Simulation summary

## platinum nickel silicide PtNiSi<sub>2</sub> (Pmc2<sub>1</sub>), biaxially strained by -2.25% in the (001) plane, cell otherwise fixed
DFT-PBE results
nearest-neighbor distance averaged over all atoms: 2.305 Å
d<sub>min</sub>(Si–first shell): 2.274 Å
maximum first-shell Si–neighbour separation r<sub>max</sub>: 2.718 Å

## cobalt aluminum silicide Co<sub>4</sub>Al<sub>3</sub>Si (R3), biaxially strained by +1.6% in the (0001) plane, cell otherwise fixed
DFT-r2SCAN results
total magnetic moment per atom: 0.36 Bohr magnetons per atom

## YAl<sub>3</sub>B<sub>2</sub>N<sub>6</sub> (P3m1), constrained to the InAl<sub>3</sub>B<sub>2</sub>N<sub>6</sub> lattice
DFT-HSE06 results
theoretical VBM–CBM gap: 3.52 eV

## La<sub>3</sub>Pb intermetallic (Pm-3m)
r2SCAN+D3(BJ) results
volume: 32.0 Å³/atom